First-principles data

Within r2SCAN+rVV10, the reaction Si2H6(g) + H* → Si2H5* + H2(g) (exchange with a surface group; the molecule's Si atom gives one of its own H atoms to the leaving group, and takes the surface's) at a surface Si atom at a step's edge on H-terminated Si(001)-(2×1) stepped surface whose SB step edges are not rebonded (lateral cell area of 4.73 nm²) (remark: not checked against measurements) is found to have an adsorption energy before reaction, E(adsorbed) − E(separated) of -0.31 eV, an energy change on going from the separated reactants to the separated products of -0.13 eV, an energy of reaction from isolated reactants to adsorbed products, before any product desorbs of -0.15 eV and a product desorption energy of 0.02 eV.

Within HSE06-D3(BJ)//r2SCAN+rVV10, the etch step (*O)Si(OH)3 + H2O(g) → *OH + Si(OH)4(g) (H2O breaking the last Si-O back bond, with a neighbouring group of the surface as the proton's relay; once the site has reacted with 2 H2O) on α-cristobalite SiO2(101) surface with 4.9 single silanols/nm² (1.63 nm² slab model) (remark: not checked against measurements) is found to have an E_ads = E(surface + reactant) − E(surface) − E(reactant) of -0.71 eV, a ΣE(isolated products) − ΣE(isolated reactants) of 0.83 eV, a ΔEr for the most favorable site identified (isolated reactants → isolated products) of 0.70 eV, a ΔE_rxn from isolated reactants to adsorbed products (before desorption) of -0.38 eV and a desorption energy of the gas-phase product of 1.21 eV.